First-principles data

Calculations on Sc<sub>2</sub>Ge<sub>2</sub>Te<sub>7</sub> (No. 12) with r²SCAN yield a mean distance between the Te site and its first-shell neighbors of 2.628 Å.

With DFT-LDA, we obtain for Ir3PtSn8 (Pm-3m) (remark: doubtful: it includes the strain energy of another functional's geometry) a ΔH<sub>mix</sub> relative to PtSn<sub>2</sub> (Fm-3m) and IrSn<sub>2</sub> (Fm-3m) of -20.89 meV/atom.

With GGA-PBEsol, we obtain for Ga<sub>2</sub>Se<sub>5</sub> (No. 87) a second-order elastic constant C<sub>44</sub> of 19.06 GPa, a ν<sub>VRH</sub> of 0.147, an isotropic aggregate V<sub>P</sub> of 3.263 km/s, an aggregate shear-wave velocity V<sub>S</sub> of 2.099 km/s and a Θ<sub>D</sub> (elastic) of 238.2 K.

Calculations on ordered Al<sub>0.5</sub>Ga<sub>0.5</sub>N (No. 160) (+0.8% biaxial strain in the (0001) plane) with GGA-PBEsol yield an ε<sub>s</sub> of 9.6.

Calculations on MgZn<sub>3</sub>TeSe<sub>3</sub> (No. 6) with PET-MAD-S 1.6 (machine-learned potential) (remark: without LO-TO splitting) yield a highest optical phonon frequency at Γ of 306 1/cm.

With revTPSS, we obtain for In<sub>2</sub>ZnSnN<sub>4</sub> (No. 6) a theoretical band gap of 0.00 eV.

With SevenNet-l3i5 (machine-learned potential), we obtain for Zn2Si2Bi3Sb (C2) (remark: without LO-TO splitting) a highest optical phonon frequency at Γ of 290 1/cm.

With GGA-PBEsol, we obtain for Pb<sub>2</sub>ZrTiO<sub>6</sub> (No. 8) (-4.5% biaxial strain in the (010) plane) a cell volume per atom of 12.8 A^3/atom.

With PBEsol+SOC, we obtain for ordered PbSi<sub>0.5</sub>Ge<sub>1.5</sub> (No. 8) (remark: doubtful: it includes the strain energy of another functional's geometry) a ΔH<sub>f</sub> of 0.24 eV/atom.

Calculations on HgO (No. 154) with r2SCAN+D3(BJ) (remark: without LO-TO splitting) yield a highest optical phonon frequency at Γ of 592 1/cm.

With GGA-PBEsol, we obtain for BaPt (No. 166) (remark: doubtful) an electronic density of states near the Fermi level (within about 0.2 eV) of 0.854 states/eV per atom, a mean Fermi velocity ⟨v<sub>F</sub>⟩ of 2.415 10⁵ m/s, a polarization-averaged intraband plasma energy of 2.071 eV and an intraband plasma energy for polarisation parallel to the c axis of 2.652 eV.

Calculations on Ti<sub>3</sub>Sn (No. 221) (-0.5% uniaxial strain along [111]) with HSEsol yield a softest optical mode frequency at q = 0 (negative if unstable) of 132.5 1/cm.